Simulation summary

Calculations on Au5Ga [Cmmm, orthorhombic] with r2SCAN yield a density of states at the Fermi level of 0.28 per eV per atom.

With r2SCAN, we obtain for MgAuIn [F-43m, cubic] a density of states at the Fermi level of 0.38 per eV per atom.

With r2SCAN, we obtain for Sc14HfZr [Amm2, orthorhombic] a density of states at the Fermi level of 0.86 per eV per atom.

Calculations on Y6Sn5 [Ibam] with r2SCAN yield a density of states at the Fermi level of 0.58 per eV per atom.

With r2SCAN, we obtain for Ba2Au3Ga4Sb [P-4m2] a density of states at the Fermi level of 0.33 per eV per atom.

Calculations on Sc2Zr2Co2In5 [P2/m, monoclinic] with r2SCAN yield a density of states at the Fermi level of 0.53 per eV per atom.

With r²SCAN+rVV10, we obtain for LiIn2PaTe4 [P2/m, monoclinic] a density of states at the Fermi level of 0.15 per eV per atom.

With r2SCAN, we obtain for CrMnZn [Imm2] a density of states at the Fermi level of 0.29 per eV per atom.

Calculations on La2Pt9Ga16 [Immm, orthorhombic] with r2SCAN yield a density of states at the Fermi level of 0.31 per eV per atom.

Calculations on Ce3Nd4SmN8 [R-3m, rhombohedral] with r2SCAN yield a density of states at the Fermi level of 0.48 per eV per atom.

Calculations on BaCeBeSe4 [P21/m] with r²SCAN+rVV10 yield a density of states at the Fermi level of 0.39 per eV per atom.

Calculations on Sr3LaPd8 [R3m, rhombohedral] with r2SCAN yield a density of states at the Fermi level of 0.65 per eV per atom.

Calculations on CsCl-type YZn with r2SCAN yield a density of states at the Fermi level of 0.95 per eV per atom.

With r2SCAN, we obtain for Zr6ZnS2 [Pnnm, orthorhombic] a density of states at the Fermi level of 0.69 per eV per atom.

Calculations on CaScSn6 [P4/mmm, tetragonal] with r2SCAN yield a density of states at the Fermi level of 0.40 per eV per atom.

Calculations on Y3Rh2Cu [P-3m1] with r2SCAN yield a density of states at the Fermi level of 0.47 per eV per atom.

With r2SCAN, we obtain for Ac3NpN4 [Pmn21, orthorhombic] a density of states at the Fermi level of 0.13 per eV per atom.

With r2SCAN, we obtain for NbAg4Zn5 [P4/mmm, tetragonal] a density of states at the Fermi level of 0.30 per eV per atom.

With r²SCAN+rVV10, we obtain for SrSbAs [P21/m, monoclinic] a density of states at the Fermi level of 0.021 per eV per atom.

Calculations on Mg2PdZn [Cmcm, orthorhombic] with r2SCAN yield a density of states at the Fermi level of 0.34 per eV per atom.

Calculations on Ca8Pt2Au [Cm, monoclinic] with r2SCAN yield a density of states at the Fermi level of 0.68 per eV per atom.

With r2SCAN, we obtain for Y2Al [I4/mmm, tetragonal] a density of states at the Fermi level of 0.72 per eV per atom.

Calculations on La2MgCu3 [P-3m1, trigonal] with r2SCAN yield a density of states at the Fermi level of 0.68 per eV per atom.

Calculations on Hf4AuAlC2 [P-6m2] with r2SCAN yield a density of states at the Fermi level of 0.59 per eV per atom.

With r2SCAN, we obtain for Nb6Sn5 [Immm] a density of states at the Fermi level of 0.50 per eV per atom.

Calculations on Ca2Al3Ge [R-3m, rhombohedral] with r2SCAN yield a density of states at the Fermi level of 0.38 per eV per atom.

Calculations on TaNb4Rh5 [P4/mmm, tetragonal] with r2SCAN yield a density of states at the Fermi level of 0.78 per eV per atom.

With r2SCAN, we obtain for CrZn5 [Cmmm, orthorhombic] a density of states at the Fermi level of 0.32 per eV per atom.

With r2SCAN, we obtain for ScFeCo2Sb2 [Pmn21, orthorhombic] a density of states at the Fermi level of 0.27 per eV per atom.

Calculations on ScTaIr2 [Pm, monoclinic] with r2SCAN yield a density of states at the Fermi level of 0.49 per eV per atom.

With r2SCAN, we obtain for Ti2AgC [P63/mmc] a density of states at the Fermi level of 0.62 per eV per atom.

Calculations on VMoCr2 [Fm-3m, cubic] with r2SCAN yield a density of states at the Fermi level of 0.44 per eV per atom.